| crystal | method | result |
|---|---|---|
| In for Si in plane 3 (site 1, with 2 Ge and 2 Si as neighbours) at a contact of amorphous Ti0.62(Si,Ge)0.38 on Si0.5Ge0.5, sample 1 | r2SCAN (VASP, relaxed, k points: 4, spin orbit: False) | ΔE_seg (bulk reference) -0.29 eV; electron injection barrier shift 0.240 eV; change in volume relative to the undoped structure 8.93 Å^3 |
| As for Si in the film (site 1, with 4 Ti and 1 Si as neighbours) at a contact of amorphous Ti0.50Si0.50 on Si, sample 1 | r2SCAN (our DFT code, on VASP's structure, k points: 4) | ΔE_seg (bulk reference) -1.09 eV; electron injection barrier shift 0.004 eV |
| P for Si in plane 5 (site 1, with 4 Si as neighbours) at a contact of amorphous Ti0.50Si0.50 on Si, sample 17 | r2SCAN (VASP, unrelaxed) | ΔE_seg (bulk reference) -0.24 eV; electron injection barrier shift -0.962 eV |
| C-on-Ge defect in atomic layer 4 (site 3, next to 2 Ge and 2 Si atoms) of the Si0.5Ge0.5/amorphous Ti0.50(Si,Ge)0.50 junction, sample 1 | HSE06+SOC | ΔE_seg (bulk reference) 0.08 eV; electron injection barrier shift 0.061 eV |
| substitutional Sn on the Si site (site 1, 4 Ti and 3 Ge neighbors) in the amorphous Ti0.62(Si,Ge)0.38 contact film on Si0.5Ge0.5 (sample 3) | HSE06+SOC | ΔE_seg (bulk reference) 0.33 eV; electron injection barrier shift -0.034 eV |
| B dopant occupying the Ge position at site 1, next to 1 Ti and 4 Ge, within amorphous Ti0.33(Si,Ge)0.67 in contact with Si0.5Ge0.5 (sample 2) | HSE06+SOC | ΔE_seg (bulk reference) -0.07 eV; electron injection barrier shift 0.117 eV |
| S substituting for Ge in plane 3 at the interface of amorphous Ti0.62(Si,Ge)0.38 on Si0.5Ge0.5 (site 3, with 1 Ti, 1 Ge and 2 Si neighbors, sample 3) | r2SCAN (our DFT code, on VASP's structure) | ΔE_seg (bulk reference) -2.12 eV; electron injection barrier shift -0.440 eV |
| P dopant occupying Si site 4 in plane 1 of an amorphous Ni0.50Si0.50 contact to Si (1 Ni and 4 Si nearest neighbors, sample 3) | HSE06+SOC | ΔE_seg (bulk reference) -0.87 eV; electron injection barrier shift -0.402 eV |